DFT results

Task: estimate the r2SCAN+U result for Co7 Na9 Ni1 O32 Tl3 W6 in Cm.
Answer: volume 14.2 Å³/atom

Task: estimate the the learned potential PET-MAD, at its own relaxed structure and not DFT's result for Al3 In1 O6 in P-3m1.
Answer: volume in a learned potential, at its own relaxed structure 9.97 Å³ per atom, formation energy in a learned potential, at its own relaxed structures -2.841 eV per atom and energy above rivals in a learned potential, at its own relaxed structures 101 meV per atom

Q: What does r2SCAN-L give for gamma-CuBr?
A: The energy of formation is -0.28 eV/atom.
Experimentally, it has a formation enthalpy of -104 kJ/mol (298 K).

Task: estimate the r2SCAN+U+rVV10 result for SnVO2 in Pnnm (remark: the magnetic order is undecided).
Answer: net moment 0.49 μB/atom

Q: What does r2SCAN+U give for Cu2 O3 Zn1 in I-4m2 (remark: not an altermagnet)?
A: The spin polarisation of a current along its best direction is 0.00 %, the largest altermagnetic splitting is 0.00 eV and the mean altermagnetic splitting is 0.000 eV.

Task: estimate the DFT-HSE06 result for Mg1 S4 Sb2 in Pnma.
Answer: computed band gap 1.93 eV

Task: estimate the DFT-r2SCAN result for the (11-20) surface plane of Ir3 Pa1 Pt1 Sb3 Sc3 Te1 in R3m.
Answer: surface energy 1.40 J/m2

Task: estimate the r2SCAN+U result for the (01-15) surface plane of Cu3 F15 K2 Ni2 in R-3m.
Answer: work function 7.51 eV

Q: What does DFT-HSE06 give for Cs2 Hg1 Sn1 in Cmcm?
A: The computed band gap is 0.74 eV.

Task: estimate the DFT-r2SCAN result for Ge1 O5 Si1 Zn1 in P1.
Answer: energy of formation -2.20 eV/atom

Q: What does DFT-r2SCAN give for Co1 Ge1 Mn14 in Pm-3m?
A: The largest atomic moment is 3.78 μB, the magnetisation is 0.49 T and the size of the spin polarisation at Fermi level is 30 %.

Q: What does DFT-r2SCAN give for the (0001) surface plane of Ca1 O12 Pt1 W3 in R-3?
A: The surface energy is 0.52 J/m2.

Task: estimate the r2SCAN+rVV10 result for AuSb2Xe2F12 in P-1.
Answer: density 5.17 g/cm³, energy above competing phases -8 meV/atom and cohesive energy 3.14 eV/atom

Q: What does r2SCAN+rVV10 give for As1 Sb1 Se4 in P21?
A: The energy of formation is -0.17 eV/atom.

Task: estimate the DFT-r2SCAN result for C2 Nb1 Os6 Ta1 in P4/mmm.
Answer: volume 13.4 Å³/atom

Task: estimate the DFT-r2SCAN result for BaFe2GeSe6 in P4212.
Answer: density 4.42 g/cm³, energy above competing phases 18 meV/atom and cohesive energy 3.84 eV/atom

Task: estimate the the learned potential PET-MAD, at its own relaxed structure and not DFT's result for Au1 Nb1 Sn2 in P-1.
Answer: volume in a learned potential, at its own relaxed structure 24.01 Å³ per atom, formation energy in a learned potential, at its own relaxed structures -0.013 eV per atom and energy above rivals in a learned potential, at its own relaxed structures 132 meV per atom

Q: What does DFT-r2SCAN give for the (211) surface of TiFeAl2 in I4/mmm (remark: perhaps lowered by a distortion)?
A: The surface energy is 1.65 J/m2.

Q: What does r2SCAN+U+rVV10 give for FeSeF7 in C2/c?
A: The largest atomic moment is 3.99 μB, the magnetisation is 0.00 T and the lead of parallel spins over the best other order is -39 meV per magnetic atom.

Q: What does DFT-r2SCAN give for Al1 B1 Hf1 O5 in C2/c?
A: The net moment is 0.00 μB/atom.

Task: estimate the r2SCAN+rVV10 result for Hg2 O5 Zn3 in Cmc21.
Answer: volume 13.7 Å³/atom

Q: What does diffusion Monte Carlo on cohesion (with LDA's fixed nodes) give for Be1 O4 Se1 in I-4?
A: The cohesive energy by diffusion Monte Carlo is 4.31 eV per atom.

Task: estimate the DFT-r2SCAN result for Mn3 Ru1 Si1 in R3m.
Answer: energy of formation -0.29 eV/atom

Q: What does DFT-r2SCAN give for Ca1 F11 In4 Na15 O9 in Pm?
A: The energy of formation is -2.52 eV/atom.

Q: What does r2SCAN+rVV10 give for Co1 Ni2 P1 Zr1 in Pmm2?
A: The energy of formation is -0.73 eV/atom.

Q: What does DFT-r2SCAN give for the (122) surface plane of Mo1 Nb12 Sn3 in Pmmm?
A: The surface energy is 2.22 J/m2.

Task: estimate the DFT-r2SCAN result for Mo2 Ni1 Pt3 in Pmma.
Answer: energy of formation -0.31 eV/atom

Task: estimate the r2SCAN+U+rVV10 result for CuCoGeO4 in Imma.
Answer: energy of formation -1.41 eV/atom

Q: What does r2SCAN+D4 give for As2 Bi4 Se3 in P-3m1?
A: The volume is 28.2 Å³/atom.

Q: What does DFT-r2SCAN give for C2 Fe4 Ge1 Lu2 Si1 in Amm2?
A: The net moment is 0.00 μB/atom.

Q: What does r2SCAN+U give for β-FeMoO4?
A: The energy of formation is -1.84 eV/atom.
In experiments on it, the formation enthalpy is -1060.2 kJ/mol (monoclinic, 298 K).

Q: What does DFT-PBEsol give for Co1 Ge1 Nb1 in P4/nmm?
A: The density is 8.93 g/cm³, the energy above competing phases is 77 meV/atom and the states at Fermi level is 0.43 per eV per atom.